Relaxed structures from a DFT study of an ordered monolayer of the alkyne C8H6 (R-C≡CH → RCC* + ½ H2, R = phenyl) on bare Ir(111)

They can include metastable forms, forms that only their symmetry keeps from distorting, and reference structures, such as a clean host or a free molecule. Many lattices were held, and may come from another functional. Learned potentials proposed many of the starting structures, and made any amorphous part.

A slab (16 C, 10 H and 24 Ir atoms), relaxed in rev-vdW-DF2 with the first 12 atoms held:
50
Lattice="-1.3555 7.0432 0 -5.4218 0 0 0 0 36" pbc="T T F"
Ir -5.422 1.565 1
Ir -2.711 1.565 1
Ir -4.066 3.913 1
Ir -1.355 3.913 1
Ir -5.422 6.261 1
Ir -2.711 6.261 1
Ir -4.066 0.782 3.213
Ir -1.355 0.782 3.213
Ir -5.422 3.13 3.213
Ir -2.711 3.13 3.213
Ir -4.066 5.478 3.213
Ir -1.355 5.478 3.213
Ir -5.418 0.001 5.407
Ir -2.721 0.012 5.421
Ir -1.35 2.361 5.402
Ir -5.415 4.678 5.443
Ir -2.701 4.694 5.399
Ir -4.06 2.371 5.461
Ir -5.432 6.267 7.586
Ir -2.699 6.279 7.632
Ir -5.432 1.537 7.659
Ir -2.795 1.502 7.729
Ir -4.123 3.914 7.795
Ir -1.316 3.918 7.803
C -1.298 2.257 9.043
C -2.619 4.83 9.008
C -2.319 1.625 9.701
C -3.692 4.401 9.739
H -4.639 0.326 10.271
C -2.816 1.265 10.981
H -5.988 3.63 10.988
C -4.021 4.475 11.12
C -4.06 0.615 11.156
H -2.123 5.398 11.547
C -5.223 4 11.673
H -1.088 2.044 12.002
C -3.045 5.02 11.992
C -2.072 1.61 12.136
C -4.539 0.377 12.439
H -1.44 6.942 12.571
C -5.412 4.018 13.051
C -2.566 1.375 13.409
C -3.25 5.051 13.361
H -0.923 3.641 13.474
C -3.814 0.768 13.568
C -4.431 4.532 13.902
H -2.488 5.478 14.018
H -1.971 1.654 14.284
H -4.215 0.58 14.568
H -4.593 4.542 14.983

A slab (16 C, 10 H and 24 Ir atoms), relaxed in rev-vdW-DF2 with the first 12 atoms held:
50
Lattice="-8.1328 0 0 0 -4.6954 0 0 0 36" pbc="T T F"
Ir -5.422 -3.13 1
Ir -2.711 -3.13 1
Ir 0 -3.13 1
Ir -6.777 -0.783 1
Ir -4.066 -0.783 1
Ir -1.355 -0.783 1
Ir -6.777 -3.913 3.213
Ir -4.066 -3.913 3.213
Ir -1.355 -3.913 3.213
Ir -5.422 -1.565 3.213
Ir -2.711 -1.565 3.213
Ir 0 -1.565 3.213
Ir -8.123 -4.693 5.436
Ir -6.774 -2.352 5.395
Ir -4.08 -2.358 5.441
Ir -1.36 -2.349 5.412
Ir -2.716 -0.013 5.418
Ir -5.427 -0.013 5.468
Ir -5.415 -3.131 7.668
Ir -2.692 -3.13 7.657
Ir -0.037 -3.148 7.662
Ir -6.831 -0.747 7.748
Ir -1.373 -0.74 7.659
Ir -4.141 -0.717 7.791
C -6.721 -2.5 9.02
C -2.609 -1.669 9.005
C -7.169 -1.391 9.668
C -3.551 -0.987 9.715
H -0.696 -4.011 10.408
H -5.124 -3.768 10.836
C -7.596 -1.005 10.978
C -3.788 -0.74 11.098
C -0.303 -4.598 11.245
C -4.629 -4.41 11.571
H -2.476 -2.357 11.634
H -6.487 -2.626 11.842
C -3.123 -1.571 12.029
C -7.122 -1.773 12.064
C -0.644 -4.298 12.559
H -1.31 -3.462 12.769
C -4.779 -4.225 12.942
H -5.408 -3.421 13.322
C -7.446 -1.444 13.373
C -3.301 -1.393 13.392
C -0.144 -0.353 13.628
C -4.127 -0.365 13.854
H -2.789 -2.051 14.1
H -7.059 -2.049 14.198
H -0.421 -0.094 14.653
H -4.266 -0.211 14.928

A slab (16 C, 10 H and 24 Ir atoms), relaxed in rev-vdW-DF2 with the first 12 atoms held:
50
Lattice="-1.3555 7.0432 0 -5.4218 0 0 0 0 36" pbc="T T F"
Ir -5.422 1.565 1
Ir -2.711 1.565 1
Ir -4.066 3.913 1
Ir -1.355 3.913 1
Ir -5.422 6.261 1
Ir -2.711 6.261 1
Ir -4.066 0.782 3.213
Ir -1.355 0.782 3.213
Ir -5.422 3.13 3.213
Ir -2.711 3.13 3.213
Ir -4.066 5.478 3.213
Ir -1.355 5.478 3.213
Ir -4.071 2.342 5.426
Ir -5.413 4.7 5.4
Ir -2.694 4.694 5.437
Ir -4.067 7.042 5.432
Ir -1.386 7.038 5.409
Ir -1.363 2.356 5.462
Ir -3.935 3.861 7.608
Ir -5.478 6.337 7.626
Ir -5.474 1.533 7.674
Ir -1.239 3.92 7.723
Ir -2.605 1.623 7.799
Ir -2.79 6.206 7.833
C -5.224 4.799 8.924
C -4.207 0.822 9.03
C -3.886 5.035 9.388
C -3.136 1.275 9.73
H -1.532 5.91 10.488
H -0.813 2.284 10.681
C -3.423 4.915 10.772
C -2.705 1.333 11.078
C -2.198 5.442 11.218
H -5.256 3.972 11.391
C -1.47 1.889 11.462
C -4.289 4.347 11.728
H -4.512 0.379 11.75
C -3.556 0.791 12.069
C -1.861 5.395 12.569
C -1.115 1.903 12.805
H -6.325 5.792 12.902
H -5.576 2.316 13.101
C -3.947 4.312 13.076
C -3.187 0.805 13.405
C -2.728 4.834 13.504
C -1.962 1.366 13.778
H -4.645 3.9 13.809
H -3.854 0.381 14.161
H -2.457 4.813 14.563
H -1.663 1.381 14.83

A slab (16 C, 10 H and 28 Ir atoms), relaxed in rev-vdW-DF2 with the first 14 atoms held:
54
Lattice="-9.4882 -2.3477 0 0 -4.6954 0 0 0 36" pbc="T T F"
Ir -6.777 -5.478 1
Ir -4.066 -5.478 1
Ir -8.133 -3.13 1
Ir -5.422 -3.13 1
Ir -2.711 -3.13 1
Ir 0 -3.13 1
Ir -1.355 -0.783 1
Ir -8.133 -6.261 3.213
Ir -6.777 -3.913 3.213
Ir -4.066 -3.913 3.213
Ir -1.355 -3.913 3.213
Ir -5.422 -1.565 3.213
Ir -2.711 -1.565 3.213
Ir 0 -1.565 3.213
Ir -8.132 -4.691 5.393
Ir -5.412 -4.701 5.437
Ir -2.702 -4.691 5.389
Ir -6.775 -2.345 5.402
Ir -4.059 -2.343 5.437
Ir 0 -4.69 5.463
Ir -1.341 -2.353 5.461
Ir -5.432 -3.118 7.587
Ir -6.742 -5.513 7.666
Ir -8.125 -3.123 7.673
Ir -2.719 -3.138 7.67
Ir -1.356 -0.798 7.681
Ir -4.136 -5.529 7.771
Ir -0.022 -3.162 7.776
C -7.974 -4.576 9.014
C -2.641 -4.62 9.032
C -8.808 -5.41 9.701
C -3.633 -5.278 9.705
H -5.441 -2.478 10.327
H -0.791 -0.48 10.618
C -8.895 -5.914 11.033
C -4.054 -5.656 11.011
C -5.002 -1.991 11.206
C -0.231 -4.652 11.398
H -7.472 -4.453 11.737
C -8.125 -5.276 12.035
H -2.809 -4.179 11.989
C -3.504 -5.006 12.142
C -5.343 -2.385 12.492
H -6.063 -3.193 12.641
C -0.301 -0.362 12.727
H -0.933 -1.21 12.997
C -8.217 -5.676 13.36
C -3.856 -5.41 13.424
C -4.767 -1.76 13.604
C -9.056 -6.739 13.714
H -7.628 -5.16 14.124
H -3.421 -4.901 14.288
H -5.039 -2.084 14.613
H -9.128 -2.363 14.758

A slab (16 C, 10 H and 28 Ir atoms), relaxed in rev-vdW-DF2 with the first 14 atoms held:
54
Lattice="-5.4218 -4.6954 0 1.3555 -7.0432 0 0 0 36" pbc="T T F"
Ir -4.066 -10.174 1
Ir -2.711 -7.826 1
Ir 0 -7.826 1
Ir -4.066 -5.478 1
Ir -1.355 -5.478 1
Ir -2.711 -3.13 1
Ir 0 -3.13 1
Ir -4.066 -8.608 3.213
Ir -1.355 -8.608 3.213
Ir -2.711 -6.261 3.213
Ir 0 -6.261 3.213
Ir -4.066 -3.913 3.213
Ir -1.355 -3.913 3.213
Ir 0 -1.565 3.213
Ir -2.716 -9.386 5.439
Ir -4.065 -7.043 5.413
Ir -1.362 -7.049 5.429
Ir 1.349 -7.045 5.416
Ir -2.704 -4.703 5.422
Ir -0.009 -4.704 5.424
Ir -1.354 -2.343 5.432
Ir -4.048 -5.471 7.645
Ir -2.726 -3.114 7.605
Ir -0.017 -3.135 7.605
Ir -4.046 -10.19 7.675
Ir 0.027 -7.931 7.733
Ir -2.749 -7.941 7.808
Ir -1.34 -5.4 7.847
C -2.784 -6.148 9.039
C 0.094 -6.213 9.063
C 0.163 -7.425 9.69
C -2.881 -7.32 9.735
H -1.016 -3.037 10.118
H -2.933 -9.836 10.749
C -1.063 -1.031 10.945
C -1.002 -2.443 11.04
C -2.994 -7.702 11.098
C -2.983 -9.053 11.512
H -3.071 -5.636 11.745
C 0.294 -7.312 12.14
C -3.054 -6.678 12.079
H 0.234 -6.224 12.068
H -0.903 -4.155 12.338
C -0.945 -3.063 12.281
C -3.01 -9.358 12.869
H -2.976 -10.404 13.187
C -3.095 -6.999 13.427
C -1 -0.9 13.374
C -0.944 -2.298 13.451
C -3.067 -8.341 13.829
H -3.146 -6.203 14.175
H 0.344 -7.345 14.29
H -0.899 -2.789 14.427
H -3.085 -8.594 14.892

A slab (16 C, 10 H and 28 Ir atoms), relaxed in rev-vdW-DF2 with the first 14 atoms held:
54
Lattice="-5.4218 -4.6954 0 1.3555 -7.0432 0 0 0 36" pbc="T T F"
Ir -4.066 -10.174 1
Ir -2.711 -7.826 1
Ir 0 -7.826 1
Ir -4.066 -5.478 1
Ir -1.355 -5.478 1
Ir -2.711 -3.13 1
Ir 0 -3.13 1
Ir -4.066 -8.608 3.213
Ir -1.355 -8.608 3.213
Ir -2.711 -6.261 3.213
Ir 0 -6.261 3.213
Ir -4.066 -3.913 3.213
Ir -1.355 -3.913 3.213
Ir 0 -1.565 3.213
Ir -2.716 -9.388 5.403
Ir -4.054 -7.041 5.428
Ir -1.368 -7.046 5.407
Ir 1.337 -7.04 5.443
Ir -2.717 -4.698 5.417
Ir -0.006 -4.701 5.42
Ir -1.363 -2.34 5.441
Ir -4.077 -5.483 7.596
Ir -0.021 -3.116 7.594
Ir -4.066 -10.145 7.697
Ir -1.367 -5.456 7.664
Ir -2.643 -3.183 7.692
Ir 0.08 -7.838 7.768
Ir -2.786 -7.803 7.939
C -2.464 -9.694 9.106
C -1.347 -6.902 9.073
C -3.62 -9.111 9.532
C -0.233 -7.386 9.711
H -4.413 -5.615 10.118
H -0.822 -3.833 10.094
C -4.224 -8.808 10.822
C 0.45 -7.376 10.956
C -4.948 -5.337 11.036
C -0.171 -3.832 10.975
H -2.336 -9.042 11.846
C -3.398 -8.812 11.964
C -0.24 -7.032 12.144
H -1.301 -6.78 12.083
C -0.699 -3.568 12.237
H -3.212 -5.49 12.292
C -4.282 -5.272 12.252
H -1.766 -3.352 12.337
C -3.93 -8.533 13.219
C 0.427 -7.012 13.362
C -4.98 -4.948 13.42
C 0.128 -3.564 13.362
H -3.275 -8.536 14.095
H -0.115 -6.745 14.272
H -0.287 -3.342 14.348
H -4.456 -4.912 14.378

A slab (16 C, 10 H and 32 Ir atoms), relaxed in rev-vdW-DF2 with the first 16 atoms held:
58
Lattice="-8.1328 4.6954 0 -2.7109 -4.6954 0 0 0 36" pbc="T T F"
Ir -2.711 -3.13 1
Ir -6.777 -0.783 1
Ir -4.066 -0.783 1
Ir -1.355 -0.783 1
Ir -8.133 1.565 1
Ir -5.422 1.565 1
Ir -2.711 1.565 1
Ir -6.777 3.913 1
Ir -5.422 -1.565 3.213
Ir -2.711 -1.565 3.213
Ir -9.488 0.783 3.213
Ir -6.777 0.783 3.213
Ir -4.066 0.783 3.213
Ir -1.355 0.782 3.213
Ir -8.133 3.13 3.213
Ir -5.422 3.13 3.213
Ir -4.071 -2.352 5.438
Ir -6.759 -2.343 5.427
Ir -8.131 0.006 5.438
Ir -5.416 0.009 5.427
Ir -2.71 -0.011 5.403
Ir -0.004 -0.009 5.427
Ir -9.484 2.33 5.427
Ir -6.766 2.353 5.403
Ir -2.713 -3.165 7.595
Ir -6.748 -0.763 7.596
Ir -9.503 -0.752 7.675
Ir -4.1 -0.785 7.675
Ir -1.359 -0.792 7.676
Ir -5.415 1.573 7.677
Ir -5.427 -3.054 7.781
Ir -8.201 1.531 7.777
C -2.709 -0.161 9.019
C -6.638 2.425 9.019
C -2.832 1.022 9.7
C -7.724 1.936 9.698
H -5.937 -1.104 10.395
H -10.145 0.983 10.371
C -3.112 1.516 11.004
C -8.296 1.919 11
C -6.033 -1.8 11.236
C -9.596 1.407 11.22
H -3.065 -0.46 11.902
H -6.567 2.86 11.916
C -3.225 0.606 12.086
C -7.572 2.462 12.09
C -2.028 -3.24 12.49
C -6.367 -1.349 12.509
H -3.038 -3.63 12.649
H -6.538 -0.281 12.677
C -3.555 1.07 13.353
C -8.145 2.501 13.355
C -6.487 -2.258 13.569
C -9.44 2.004 13.559
H -3.654 0.361 14.179
H -7.586 2.933 14.189
H -1.756 -2.651 14.555
H -6.756 -1.899 14.566

A slab (32 Ir atoms), relaxed in rev-vdW-DF2 with the first 16 atoms held:
32
Lattice="-8.1328 4.6954 0 -2.7109 -4.6954 0 0 0 36" pbc="T T F"
Ir -2.711 -3.13 1
Ir -6.777 -0.783 1
Ir -4.066 -0.783 1
Ir -1.355 -0.783 1
Ir -8.133 1.565 1
Ir -5.422 1.565 1
Ir -2.711 1.565 1
Ir -6.777 3.913 1
Ir -5.422 -1.565 3.213
Ir -2.711 -1.565 3.213
Ir -9.488 0.783 3.213
Ir -6.777 0.783 3.213
Ir -4.066 0.783 3.213
Ir -1.355 0.783 3.213
Ir -8.133 3.13 3.213
Ir -5.422 3.13 3.213
Ir -2.71 -4.695 5.423
Ir -4.065 -2.348 5.423
Ir -8.131 0 5.423
Ir -5.421 0 5.423
Ir -2.709 0 5.423
Ir -9.487 2.347 5.423
Ir -6.776 2.348 5.423
Ir -4.065 2.348 5.423
Ir -2.713 -3.13 7.619
Ir -6.78 -0.783 7.618
Ir -4.068 -0.782 7.618
Ir -1.358 -0.783 7.618
Ir -8.135 1.565 7.618
Ir -5.424 1.565 7.618
Ir -2.713 1.565 7.618
Ir -6.779 3.913 7.617

A slab (16 C, 10 H and 32 Ir atoms), relaxed in rev-vdW-DF2 with the first 16 atoms held:
58
Lattice="-2.7109 9.3909 0 -5.4218 0 0 0 0 36" pbc="T T F"
Ir -5.422 1.565 1
Ir -2.711 1.565 1
Ir -4.066 3.913 1
Ir -1.356 3.913 1
Ir -5.422 6.261 1
Ir -2.711 6.261 1
Ir -6.777 8.608 1
Ir -4.066 8.608 1
Ir -4.066 0.782 3.213
Ir -1.355 0.782 3.213
Ir -5.422 3.13 3.213
Ir -2.711 3.13 3.213
Ir -6.777 5.478 3.213
Ir -4.066 5.478 3.213
Ir -5.422 7.826 3.213
Ir -2.711 7.826 3.213
Ir -2.724 0.006 5.423
Ir -4.059 2.347 5.431
Ir -1.349 2.35 5.401
Ir -5.409 4.699 5.418
Ir -2.702 4.701 5.438
Ir -6.788 7.038 5.438
Ir -4.077 7.047 5.403
Ir -2.72 9.389 5.424
Ir -4.047 3.906 7.596
Ir -6.807 8.626 7.603
Ir -5.396 1.54 7.677
Ir -1.335 3.939 7.697
Ir -5.444 6.232 7.694
Ir -4.08 8.613 7.674
Ir -2.777 1.526 7.802
Ir -2.64 6.223 7.819
C -1.202 2.436 9.022
C -4.227 7.132 9.025
C -2.159 1.726 9.704
C -3.208 6.529 9.721
H -4.211 0.148 10.447
H -6.463 5.16 10.553
C -2.43 1.242 11.015
C -2.84 6.246 11.066
C -3.538 0.403 11.274
C -1.677 5.503 11.374
H -0.686 2.206 11.863
H -4.563 7.287 11.874
C -1.551 1.573 12.075
C -3.671 6.704 12.118
C -6.464 9.3 12.556
C -6.79 5.219 12.7
H -7.318 8.647 12.748
H -5.888 4.648 12.934
C -1.778 1.077 13.352
C -3.35 6.41 13.438
C -2.878 0.244 13.597
C -2.201 5.665 13.734
H -1.088 1.329 14.162
H -4 6.764 14.243
H -5.762 9.241 14.602
H -1.954 5.431 14.772

A slab (16 C, 10 H and 32 Ir atoms), relaxed in rev-vdW-DF2 with the first 16 atoms held:
58
Lattice="-8.1328 4.6954 0 -2.7109 -4.6954 0 0 0 36" pbc="T T F"
Ir -2.711 -3.13 1
Ir -6.777 -0.783 1
Ir -4.066 -0.783 1
Ir -1.355 -0.783 1
Ir -8.133 1.565 1
Ir -5.422 1.565 1
Ir -2.711 1.565 1
Ir -6.777 3.913 1
Ir -5.422 -1.565 3.213
Ir -2.711 -1.565 3.213
Ir -9.488 0.783 3.213
Ir -6.777 0.783 3.213
Ir -4.066 0.783 3.213
Ir -1.355 0.782 3.213
Ir -8.133 3.13 3.213
Ir -5.422 3.13 3.213
Ir -6.766 -2.352 5.425
Ir -4.056 -2.349 5.415
Ir -10.823 0.005 5.432
Ir -8.127 -0.003 5.415
Ir -5.417 0 5.416
Ir -2.698 -0.005 5.412
Ir -6.778 2.343 5.431
Ir -9.464 2.362 5.452
Ir -2.674 -3.116 7.586
Ir -5.406 1.551 7.586
Ir -5.406 -3.122 7.707
Ir -6.735 -0.828 7.667
Ir -4.127 -0.823 7.668
Ir -6.779 3.913 7.693
Ir -1.307 -0.757 7.757
Ir -8.114 1.645 7.8
C -8.113 -0.195 9.009
C -2.981 -0.185 9.049
C -1.908 0.531 9.476
C -7.802 0.968 9.672
H -2.21 -3.052 10.2
H -7.732 3.48 10.6
C -4.211 -3.64 10.771
C -7.297 1.391 10.939
C -2.949 -3.072 11.01
C -7.319 2.754 11.305
H -6.722 -0.615 11.54
H -3.438 0.602 11.625
C -6.76 0.437 11.838
C -2.453 1.039 11.812
C -2.645 -2.528 12.257
H -1.661 -2.084 12.428
C -6.833 3.152 12.547
H -9.578 -0.487 12.826
C -4.856 -3.108 13.054
C -6.256 0.85 13.066
C -3.597 -2.542 13.282
C -6.297 2.204 13.426
H -5.824 0.112 13.747
H -2.896 1.574 13.849
H -3.355 -2.11 14.257
H -5.905 2.523 14.396
